Calculated properties

[LAK + Boltzmann transport] Si-terminated fluorite NiSi2(111) with one surface Ni vacancy per cell, cleavage plane chosen to leave the surface layer 0.78 Å above the adjacent (Ni) layer, 151 Å² in-plane cell (remark: the same calculation in r2SCAN missed its lab check on pure metals): diffuseness 1 - p of electron scattering (share of drift momentum lost, 0 if specular) = 0.582, added resistivity times thickness per surface of a thick film = 18.23 μΩ cm nm, diffuse-scattering cross-section per defect = 10.8 Å², rise in resistivity times thickness over the clean surface's, scaled to one defect per nm² = 3.38 μΩ cm nm
[PBEsol + Boltzmann transport] Al-terminated θ-CuAl2(110) with a flat, clean surface, cut with its top layer 1.35 Å above the next (Al) layer, termination variant 1, 163 Å² surface cell (remark: the same calculation in r2SCAN missed its lab check on pure metals): diffuseness 1 - p of electron scattering (share of drift momentum lost, 0 if specular) = 0.377, added resistivity times thickness per surface of a thick film (averaged over current directions) = 4.70 μΩ cm nm, added resistivity times thickness per surface of a thick film (current along [001]) = 3.85 μΩ cm nm, added resistivity times thickness per surface of a thick film (current along [1-10]) = 5.57 μΩ cm nm, diffuseness 1 - p of electron scattering (share of drift momentum lost, 0 if specular) (before relaxation) = 0.418, added resistivity times thickness per surface of a thick film (if it were fully diffuse) = 12.49 μΩ cm nm
[PBEsol + Boltzmann transport] Si-terminated fluorite CoSi2(111) with one adsorbed O atom per cell, cut with its top layer 0.77 Å above the next (Co) layer, 147 Å² surface cell (remark: the same calculation in r2SCAN missed its lab check on pure metals): diffuseness 1 - p of electron scattering (share of drift momentum lost, 0 if specular) = 0.616, added resistivity times thickness per surface of a thick film = 11.44 μΩ cm nm, diffuse-scattering cross-section per defect = 41.3 Å², rise in resistivity times thickness over the clean surface's, scaled to one defect per nm² = 7.68 μΩ cm nm
[r2SCAN + Boltzmann transport] single C atom adsorbed on the fcc Ir(100) surface in each periodic cell, surface unit cell of area 118 Å² (remark: this method missed its lab check): diffuseness 1 - p of electron scattering (share of drift momentum lost, 0 if specular) = 0.422, added resistivity times thickness per surface of a thick film = 3.13 μΩ cm nm, diffuse-scattering cross-section per defect = 18.3 Å², rise in resistivity times thickness over the clean surface's, scaled to one defect per nm² = 1.36 μΩ cm nm
[r2SCAN + Boltzmann transport] Al-terminated C15 Al2Ca(111) with a flat, clean surface, termination with the outermost layer 1.73 Å above the (Ca) layer beneath it, primitive surface unit cell (remark: this method missed its lab check on pure metals): diffuseness 1 - p of electron scattering (share of drift momentum lost, 0 if specular) = 0.486, added resistivity times thickness per surface of a thick film = 8.68 μΩ cm nm, diffuseness 1 - p of electron scattering (share of drift momentum lost, 0 if specular) (before relaxation) = 0.492, added resistivity times thickness per surface of a thick film (if it were fully diffuse) = 17.83 μΩ cm nm
[r2SCAN + Boltzmann transport] RuSi(110) surface (CsCl prototype) with one carbon adatom per simulation cell, surface unit cell of area 96 Å² (remark: this method missed its lab check on pure metals; a wider cell would probably scatter more): diffuseness 1 - p of electron scattering (share of drift momentum lost, 0 if specular) = 0.314, added resistivity times thickness per surface of a thick film (averaged over current directions) = 10.29 μΩ cm nm, added resistivity times thickness per surface of a thick film (current along [001]) = 8.39 μΩ cm nm, added resistivity times thickness per surface of a thick film (current along [1-10]) = 12.27 μΩ cm nm, diffuse-scattering cross-section per defect = 3.8 Å², rise in resistivity times thickness over the clean surface's, scaled to one defect per nm² = 1.25 μΩ cm nm
[PBEsol + Boltzmann transport] Si-terminated fluorite NiSi2(111) under a thin melt-quenched SiC layer, layer of 44 atoms per nm², mean of 2 samples, cut with its top layer 0.78 Å above the next (Ni) layer, 151 Å² surface cell (remark: the same calculation in r2SCAN missed its lab check on pure metals; a learned potential made the layer): diffuseness 1 - p of electron scattering (share of drift momentum lost, 0 if specular) = 0.782, added resistivity times thickness per surface of a thick film = 22.16 μΩ cm nm
[LAK + Boltzmann transport] fcc Al(111) under a graphene monolayer, 111 Å² surface cell (remark: the same calculation in r2SCAN missed its lab check): diffuseness 1 - p of electron scattering (share of drift momentum lost, 0 if specular) = 0.478, added resistivity times thickness per surface of a thick film = 4.62 μΩ cm nm
[LAK + Boltzmann transport] P-3m1 Pt2Al3(01-12) with one adsorbed Cl atom per cell, surface unit cell of area 151 Å² (remark: the same calculation in r2SCAN missed its lab check on pure metals): diffuseness 1 - p of electron scattering (share of drift momentum lost, 0 if specular) = 0.559, added resistivity times thickness per surface of a thick film (averaged over current directions) = 16.30 μΩ cm nm, added resistivity times thickness per surface of a thick film (current along [2-1-10]) = 4.13 μΩ cm nm, added resistivity times thickness per surface of a thick film (current along [01-1-1]) = 28.57 μΩ cm nm, diffuse-scattering cross-section per defect = 5.3 Å², rise in resistivity times thickness over the clean surface's, scaled to one defect per nm² = 1.54 μΩ cm nm
[LAK + Boltzmann transport] thin melt-quenched Ru cap on face-centered cubic Cu(100), areal atomic density of layer 30 nm⁻², 2 samples averaged, 102 Å² periodic surface cell (remark: the same calculation in r2SCAN missed its lab check; a learned potential made the layer; so thin a layer can crystallize, which makes the result depend on the cell): diffuseness 1 - p of electron scattering (share of drift momentum lost, 0 if specular) = 0.924, added resistivity times thickness per surface of a thick film = 10.54 μΩ cm nm
[LAK + Boltzmann transport] Al-terminated CsCl-type NiAl(100) roughened by 0.75 monolayer of its own atoms on random lattice sites, ensemble average over 2 supercells, each 131 Å² in surface area (remark: the same calculation in r2SCAN missed its lab check on pure metals): diffuseness 1 - p of electron scattering (share of drift momentum lost, 0 if specular) = 0.857, added resistivity times thickness per surface of a thick film = 9.68 μΩ cm nm
[LAK + Boltzmann transport] I4/mmm Pt2Si(112) roughened by a half-monolayer strip of its own atoms between two straight steps, step-step distance approx. 11.2 Å, in-plane cell area 91 Å² (remark: the same calculation in r2SCAN missed its lab check on pure metals): diffuseness 1 - p of electron scattering (share of drift momentum lost, 0 if specular) = 0.934, added resistivity times thickness per surface of a thick film (averaged over current directions) = 27.98 μΩ cm nm, added resistivity times thickness per surface of a thick film (current along [11-1], parallel to the steps) = 21.07 μΩ cm nm, added resistivity times thickness per surface of a thick film (current along [1-10], across the steps) = 34.86 μΩ cm nm
[LAK + Boltzmann transport] RhSi(010) surface (MnP prototype) with one fluorine adatom per simulation cell, surface unit cell of area 142 Å² (remark: the same calculation in r2SCAN missed its lab check on pure metals): diffuseness 1 - p of electron scattering (share of drift momentum lost, 0 if specular) = 0.688, added resistivity times thickness per surface of a thick film (averaged over current directions) = 139.55 μΩ cm nm, added resistivity times thickness per surface of a thick film (current along [100]) = 227.79 μΩ cm nm, added resistivity times thickness per surface of a thick film (current along [001]) = 51.13 μΩ cm nm, diffuse-scattering cross-section per defect = -1.4 Å², rise in resistivity times thickness over the clean surface's, scaled to one defect per nm² = -2.84 μΩ cm nm
[PBEsol + Boltzmann transport] hcp Ru(11-21) with a flat, clean surface, p(1×1) cell (remark: the same calculation in r2SCAN missed its lab check): diffuseness 1 - p of electron scattering (share of drift momentum lost, 0 if specular) = 0.652, added resistivity times thickness per surface of a thick film (averaged over current directions) = 5.66 μΩ cm nm, added resistivity times thickness per surface of a thick film (current along [1-100]) = 7.33 μΩ cm nm, added resistivity times thickness per surface of a thick film (current along [11-2-6]) = 3.98 μΩ cm nm, diffuseness 1 - p of electron scattering (share of drift momentum lost, 0 if specular) (before relaxation) = 0.628, added resistivity times thickness per surface of a thick film (if it were fully diffuse) = 8.69 μΩ cm nm
[LAK + Boltzmann transport] fcc Rh(111) with a thin SiC capping layer generated by melt-quench, areal atomic density of layer 44 nm⁻², 2 samples averaged, 100 Å² periodic surface cell (remark: the same calculation in r2SCAN missed its lab check; a learned potential made the layer): diffuseness 1 - p of electron scattering (share of drift momentum lost, 0 if specular) = 0.873, added resistivity times thickness per surface of a thick film = 4.52 μΩ cm nm
[PBEsol + Boltzmann transport] Si₃N₄-capped RuAl(110) in the CsCl structure, thin cap generated by melt-quench, areal atomic density of layer 49 nm⁻², 2 samples averaged, 101 Å² periodic surface cell (remark: the same calculation in r2SCAN missed its lab check on pure metals; a learned potential made the layer): diffuseness 1 - p of electron scattering (share of drift momentum lost, 0 if specular) = 0.772, added resistivity times thickness per surface of a thick film (averaged over current directions) = 8.39 μΩ cm nm, added resistivity times thickness per surface of a thick film (current along [001]) = 4.80 μΩ cm nm, added resistivity times thickness per surface of a thick film (current along [1-10]) = 11.99 μΩ cm nm
[LAK + Boltzmann transport] bcc Mo(110) roughened by 0.5 monolayer of its own atoms on random lattice sites, ensemble average over 2 supercells, each 112 Å² in surface area (remark: the same calculation in r2SCAN missed its lab check): diffuseness 1 - p of electron scattering (share of drift momentum lost, 0 if specular) = 0.771, added resistivity times thickness per surface of a thick film (averaged over current directions) = 8.39 μΩ cm nm, added resistivity times thickness per surface of a thick film (current along [001]) = 10.23 μΩ cm nm, added resistivity times thickness per surface of a thick film (current along [1-10]) = 6.56 μΩ cm nm
[r2SCAN + Boltzmann transport] C54 TiSi2(001) with one adsorbed H atom per cell, 157 Å² surface cell, with a the shortest axis and c the longest (remark: this method missed its lab check on pure metals; the bare face reconstructs in this cell): diffuseness 1 - p of electron scattering (share of drift momentum lost, 0 if specular) = 0.385, added resistivity times thickness per surface of a thick film (averaged over current directions) = 6.32 μΩ cm nm, added resistivity times thickness per surface of a thick film (current along [100]) = 5.38 μΩ cm nm, added resistivity times thickness per surface of a thick film (current along [010]) = 7.28 μΩ cm nm, diffuse-scattering cross-section per defect = 19.2 Å², rise in resistivity times thickness over the clean surface's, scaled to one defect per nm² = 3.15 μΩ cm nm
[r2SCAN + Boltzmann transport] P21/m AuAl(010) with one adsorbed F atom per cell, 160 Å² surface cell, cell with β = 92° (remark: this method missed its lab check on pure metals; a wider cell would probably scatter more): diffuseness 1 - p of electron scattering (share of drift momentum lost, 0 if specular) = 0.283, added resistivity times thickness per surface of a thick film (averaged over current directions) = 5.80 μΩ cm nm, added resistivity times thickness per surface of a thick film (current along [100]) = 7.98 μΩ cm nm, added resistivity times thickness per surface of a thick film (current perpendicular to [100]) = 3.61 μΩ cm nm, diffuse-scattering cross-section per defect = 8.0 Å², rise in resistivity times thickness over the clean surface's, scaled to one defect per nm² = 1.64 μΩ cm nm
[r2SCAN + Boltzmann transport] hcp Ru(0001) under a thin melt-quenched Si3N4 layer, layer of 48 atoms per nm², mean of 2 samples, 101 Å² surface cell (remark: this method missed its lab check; a learned potential made the layer): diffuseness 1 - p of electron scattering (share of drift momentum lost, 0 if specular) = 0.797, added resistivity times thickness per surface of a thick film = 5.70 μΩ cm nm
[r2SCAN + Boltzmann transport] CsCl-type IrAl(110) under a thin melt-quenched TaN layer, layer of 43 atoms per nm², mean of 2 samples, 101 Å² surface cell (remark: this method missed its lab check on pure metals; a learned potential made the layer; a wider cell would probably scatter more): diffuseness 1 - p of electron scattering (share of drift momentum lost, 0 if specular) = 0.383, added resistivity times thickness per surface of a thick film (averaged over current directions) = 16.63 μΩ cm nm, added resistivity times thickness per surface of a thick film (current along [001]) = 9.78 μΩ cm nm, added resistivity times thickness per surface of a thick film (current along [1-10]) = 23.26 μΩ cm nm
[r2SCAN + Boltzmann transport] Os2Al3-type Os2Al3(110) with a flat, clean surface, p(1×1) cell (remark: this method missed its lab check on pure metals): diffuseness 1 - p of electron scattering (share of drift momentum lost, 0 if specular) = 0.318, added resistivity times thickness per surface of a thick film (averaged over current directions) = 18.39 μΩ cm nm, added resistivity times thickness per surface of a thick film (current along [1-10]) = 12.53 μΩ cm nm, added resistivity times thickness per surface of a thick film (current along [001]) = 24.23 μΩ cm nm, diffuseness 1 - p of electron scattering (share of drift momentum lost, 0 if specular) (before relaxation) = 0.273, added resistivity times thickness per surface of a thick film (if it were fully diffuse) = 57.82 μΩ cm nm
[LAK + Boltzmann transport] clean Al-terminated Al₈Mo₃(001) surface (C2/m), cut with its top layer 1.16 Å above the next (Mo) layer, primitive surface cell, cell with β = 101° (remark: the same calculation in r2SCAN missed its lab check on pure metals): diffuseness 1 - p of electron scattering (share of drift momentum lost, 0 if specular) = 0.165, added resistivity times thickness per surface of a thick film (averaged over current directions) = 187.32 μΩ cm nm, added resistivity times thickness per surface of a thick film (current along [010]) = 198.72 μΩ cm nm, added resistivity times thickness per surface of a thick film (current along [100]) = 177.40 μΩ cm nm, diffuseness 1 - p of electron scattering (share of drift momentum lost, 0 if specular) (before relaxation) = 0.166, added resistivity times thickness per surface of a thick film (if it were fully diffuse) = 1138.2 μΩ cm nm
[PBEsol + SOC + Boltzmann transport] O adsorbed on fluorite-type AuAl₂(110) (one atom per surface cell), surface unit cell of area 153 Å² (remark: the same calculation in r2SCAN missed its lab check on pure metals; the bare face reconstructs in this cell): diffuseness 1 - p of electron scattering (share of drift momentum lost, 0 if specular) = 0.455, added resistivity times thickness per surface of a thick film (averaged over current directions) = 9.08 μΩ cm nm, added resistivity times thickness per surface of a thick film (current along [1-10]) = 8.79 μΩ cm nm, added resistivity times thickness per surface of a thick film (current along [001]) = 9.41 μΩ cm nm, diffuse-scattering cross-section per defect = 28.2 Å², rise in resistivity times thickness over the clean surface's, scaled to one defect per nm² = 5.63 μΩ cm nm
[PBEsol + Boltzmann transport] Al-terminated L12 Al3Sc(100) under a thin melt-quenched TiN layer, areal atomic density of layer 43 nm⁻², 2 samples averaged, 134 Å² periodic surface cell (remark: the same calculation in r2SCAN missed its lab check on pure metals; a learned potential made the layer; so thin a layer can crystallize, which makes the result depend on the cell): diffuseness 1 - p of electron scattering (share of drift momentum lost, 0 if specular) = 0.817, added resistivity times thickness per surface of a thick film = 21.73 μΩ cm nm
[LAK + Boltzmann transport] fcc Al(111) with a thin Si₃N₄ capping layer generated by melt-quench, areal atomic density of layer 51 nm⁻², 2 samples averaged, 111 Å² periodic surface cell (remark: the same calculation in r2SCAN missed its lab check; a learned potential made the layer): diffuseness 1 - p of electron scattering (share of drift momentum lost, 0 if specular) = 0.908, added resistivity times thickness per surface of a thick film = 8.77 μΩ cm nm
[r2SCAN + Boltzmann transport] face-centered cubic Al(111) with randomly deposited, annealed O at an areal density of 3.6 atoms/nm², ensemble average over 2 supercells, each 111 Å² in surface area (remark: this method missed its lab check; the samples are probably one ordered structure): diffuseness 1 - p of electron scattering (share of drift momentum lost, 0 if specular) = 0.885, added resistivity times thickness per surface of a thick film = 8.38 μΩ cm nm
[r2SCAN + Boltzmann transport] CsCl-type OsSi(100), Si termination, smooth bare surface, p(1×1) cell (remark: this method missed its lab check on pure metals): diffuseness 1 - p of electron scattering (share of drift momentum lost, 0 if specular) = 0.769, added resistivity times thickness per surface of a thick film = 18.90 μΩ cm nm, diffuseness 1 - p of electron scattering (share of drift momentum lost, 0 if specular) (before relaxation) = 0.813, added resistivity times thickness per surface of a thick film (if it were fully diffuse) = 24.60 μΩ cm nm
[r2SCAN + Boltzmann transport] fcc Cu(110) with a thin TaN capping layer generated by melt-quench, areal atomic density of layer 44 nm⁻², 2 samples averaged, 108 Å² periodic surface cell (remark: this method missed its lab check; a learned potential made the layer): diffuseness 1 - p of electron scattering (share of drift momentum lost, 0 if specular) = 0.988, added resistivity times thickness per surface of a thick film (averaged over current directions) = 12.99 μΩ cm nm, added resistivity times thickness per surface of a thick film (current along [1-10]) = 12.66 μΩ cm nm, added resistivity times thickness per surface of a thick film (current along [001]) = 13.33 μΩ cm nm
[r2SCAN + Boltzmann transport] clean Al-terminated Zr₄Al₃(0001) surface (P6/mmm), p(1×1) cell (remark: this method missed its lab check on pure metals): diffuseness 1 - p of electron scattering (share of drift momentum lost, 0 if specular) = 0.180, added resistivity times thickness per surface of a thick film = 4.98 μΩ cm nm, diffuseness 1 - p of electron scattering (share of drift momentum lost, 0 if specular) (before relaxation) = 0.082, added resistivity times thickness per surface of a thick film (if it were fully diffuse) = 27.67 μΩ cm nm
[LAK + Boltzmann transport] bcc W(110) under a thin melt-quenched Ta layer, areal atomic density of layer 28 nm⁻², 2 samples averaged, 114 Å² periodic surface cell (remark: the same calculation in r2SCAN missed its lab check; a learned potential made the layer; so thin a layer can crystallize, which makes the result depend on the cell; the samples are probably one ordered structure): diffuseness 1 - p of electron scattering (share of drift momentum lost, 0 if specular) = 0.015, added resistivity times thickness per surface of a thick film (averaged over current directions) = 0.25 μΩ cm nm, added resistivity times thickness per surface of a thick film (current along [001]) = 0.21 μΩ cm nm, added resistivity times thickness per surface of a thick film (current along [1-10]) = 0.29 μΩ cm nm
[PBEsol + SOC + Boltzmann transport] bare, flat (110) face of bcc tungsten, surface unit cell of area 114 Å² (remark: the same calculation in r2SCAN missed its lab check): diffuseness 1 - p of electron scattering (share of drift momentum lost, 0 if specular) = 0.067, added resistivity times thickness per surface of a thick film (averaged over current directions) = 1.06 μΩ cm nm, added resistivity times thickness per surface of a thick film (current along [001]) = 0.53 μΩ cm nm, added resistivity times thickness per surface of a thick film (current along [1-10]) = 1.59 μΩ cm nm, diffuseness 1 - p of electron scattering (share of drift momentum lost, 0 if specular) (before relaxation) = 0.074, added resistivity times thickness per surface of a thick film (if it were fully diffuse) = 15.76 μΩ cm nm